Relaxed structures from a DFT study of these cases:
- an O vacancy with added 2 F near the interface of amorphous HfO2 on amorphous SiO2
- an O vacancy near the interface of amorphous HfO2 on amorphous SiO2

They can include metastable forms and reference structures, such as a clean host or a free molecule. Learned potentials proposed many of the starting structures, and made any amorphous part.

A periodic cell (Hf40O150Si35), relaxed in r2SCAN:
225
Lattice="11 0 0 0 11 0 0 0 24.3671" pbc="T T T"
O 7.009 3.681 0.088
Si 7.99 2.38 0.197
Hf 8.036 7.343 0.168
Hf 3.272 10.76 0.237
O 0.752 8.7 0.498
O 1.186 3.259 0.575
O 7.028 1.254 0.932
Hf 4.328 7.622 0.9
O 9.304 2.811 1.088
Hf 10.611 4.634 1.182
O 6.247 8.014 1.239
O 1.581 0.271 1.28
Hf 10.787 10.323 1.313
O 9.056 8.716 1.403
O 8.725 5.83 1.516
Hf 7.279 10.086 1.487
O 3.972 0.889 1.869
O 3.396 9.277 1.895
O 9.042 0.155 1.992
Hf 2.22 2.111 2.084
O 0.664 5.898 2.31
O 4.201 3.388 2.492
O 3.481 6.713 2.485
Hf 5.672 1.962 2.663
O 5.859 10.79 2.913
O 0.204 1.517 2.993
O 7.399 3.01 2.998
O 0.232 9.115 2.978
Hf 9.26 1.897 3.13
Hf 1.687 7.647 3.25
O 9.855 4.129 3.258
Hf 7.927 4.974 3.252
O 7.578 9.131 3.301
O 1.598 3.528 3.41
Hf 9.373 8.273 3.444
Hf 3.75 10.47 3.512
Hf 4.05 5.078 3.667
O 6.016 5.489 3.65
O 2.571 1.024 3.945
O 8.229 0.606 4.396
Hf 0.421 5.017 4.367
O 8.393 6.656 4.364
O 10.972 7.12 4.455
O 2.797 8.779 4.494
O 5.378 1.682 4.593
O 2.244 6.005 4.612
Hf 6.726 10.1 4.841
Hf 1.126 2.018 4.98
O 4.74 10.18 5.212
O 9.98 2.354 5.254
O 3.899 3.876 5.3
O 9.3 9.087 5.326
O 7.686 4.42 5.505
O 6.218 8.177 5.482
O 0.284 0.205 5.64
O 4.554 6.278 5.605
O 1.32 3.884 5.834
Hf 6.627 6.224 5.788
Hf 9.214 0.389 6.149
O 10.208 5.305 6.077
Hf 4.201 8.378 6.148
Hf 4.481 2.187 6.299
Hf 9.912 7.341 6.276
O 2.421 1.602 6.633
Hf 2.847 5.186 6.582
Hf 9.118 3.636 6.664
O 7.344 10.677 6.677
O 8.139 6.844 7.119
O 0.553 8.171 7.096
Hf 0.934 10.223 7.196
O 2.819 9.652 7.329
O 8.513 1.819 7.423
O 4.872 0.565 7.507
O 5.932 2.911 7.488
O 3.308 7.019 7.513
O 9.963 10.307 7.763
O 3.487 3.732 7.949
O 1.309 5.61 7.929
O 5.145 8.844 7.9
O 0.086 3.119 8.041
O 6.013 5.8 8.085
Hf 6.736 0.899 8.271
Hf 1.901 2.328 8.479
O 8.896 4.335 8.578
Hf 1.73 7.513 8.712
O 1.022 0.496 8.799
Hf 3.934 10.399 8.973
Hf 7.931 6.188 9.073
Hf 5.344 4.021 9.181
Hf 10.943 4.758 9.209
O 9.959 6.652 9.169
Hf 5.011 7.485 9.341
O 3.427 1.382 9.513
O 8.156 10.935 9.479
O 7.057 7.837 9.725
O 3.236 8.498 9.672
O 0.521 8.995 9.653
O 5.78 10.652 9.743
Hf 10.14 10.748 9.731
O 6.506 2.325 9.848
O 4.046 5.789 9.922
O 1.465 3.591 10.294
O 6.998 4.782 10.29
O 1.249 6.286 10.386
Hf 8.214 3.127 10.641
O 10.005 1.588 10.671
Hf 7.25 9.645 10.834
O 4.148 3.573 10.919
Hf 10.543 7.675 10.939
O 9.968 4.172 11.004
O 9.359 9.336 11.009
O 5.188 8.439 11.238
Hf 2.795 5.105 11.278
O 3.653 10.585 11.307
Hf 4.037 1.625 11.462
O 8.913 6.688 11.695
Hf 0.22 2.779 11.847
O 7.382 0.027 12.201
Si 4.176 9.315 12.162
O 2.227 1.877 12.297
O 7.845 2.614 12.466
O 0.518 7.487 12.611
O 5.425 1.654 12.828
O 3.468 5.919 12.933
O 7.292 8.308 12.865
Si 7.001 1.335 13.043
O 2.974 8.611 13.006
O 0.865 4.243 13.147
Si 8.357 7.085 13.147
O 5.183 9.826 13.364
O 0.111 1.673 13.542
Si 1.655 1.317 13.77
O 1.924 10.762 13.876
O 7.651 5.883 13.971
Si 6.186 8.744 14.019
Si 0.071 7.466 14.148
O 9.471 7.739 14.138
Si 4.321 6.127 14.289
O 5.377 7.373 14.277
Si 2.293 9.275 14.329
O 9.524 4.183 14.415
O 5.016 4.676 14.52
O 7.372 1.046 14.596
Si 0.119 4.529 14.574
O 2.553 2.07 14.865
O 0.364 6.085 14.907
O 0.943 8.601 14.883
Si 8.248 4.892 15.118
O 7.04 9.443 15.202
O 3.342 9.288 15.553
O 7.115 3.885 15.712
O 3.517 6.411 15.691
Si 7.591 10.91 15.707
O 0.539 3.751 15.918
Si 5.498 3.929 15.876
O 4.851 2.453 16.049
O 9.131 10.911 16.238
Si 3.331 1.969 16.285
O 8.791 5.759 16.377
O 3.201 0.495 16.886
O 0.308 1.3 16.901
O 6.711 0.266 17.014
Si 3.348 9.916 17.036
Si 4.256 6.25 17.138
Si 0.871 2.821 17.181
O 4.91 4.756 17.157
O 2.482 2.866 17.333
O 5.557 7.197 17.341
Si 9.966 0.564 17.468
O 4.748 9.661 17.743
Si 8.895 5.729 17.982
O 2.292 9.17 18.005
Si 6.14 10.308 18.162
O 9.133 1.704 18.286
O 3.213 6.654 18.304
O 8.758 4.231 18.543
O 10.245 6.455 18.478
O 7.072 9.018 18.478
O 0.204 3.305 18.576
Si 6.487 7.509 18.632
O 10.303 10.444 18.588
O 7.705 6.509 18.678
Si 9.676 3.029 19.058
Si 2.572 7.956 19.057
O 5.946 0.179 19.491
O 1.204 7.526 19.718
Si 10.665 7.15 19.873
O 5.752 7.243 20.043
Si 9.85 10.119 20.114
O 9.858 8.511 20.249
O 3.514 8.467 20.291
O 8.377 10.682 20.465
Si 6.978 0.448 20.688
O 9.595 2.895 20.677
O 7.163 2.038 20.798
O 10.467 6.101 21.102
Si 4.616 7.607 21.12
O 10.872 10.862 21.145
Si 8.287 2.839 21.632
O 3.871 6.288 21.695
O 7.722 4.305 21.994
O 6.275 10.938 22.041
O 5.352 8.47 22.303
Si 0.391 0.321 22.602
O 0.95 1.864 22.587
O 1.01 7.502 22.576
O 5.146 4.239 22.696
Si 10.646 6.558 22.654
O 2.546 4.116 22.784
Si 3.82 5.16 22.877
O 1.701 10.285 22.928
O 8.515 2.053 23.049
Si 6.099 9.709 23.041
O 9.393 7.419 23.138
Si 6.64 4.626 23.169
Si 1.933 2.794 23.509
Si 1.57 8.675 23.502
O 6.754 6.153 23.597
O 10.78 5.34 23.724
O 10.403 0.013 23.815
O 7.486 9.332 23.795
O 3.155 8.63 23.851
O 3.067 1.783 24.088
O 3.878 5.952 24.277
O 5.234 10.242 24.324
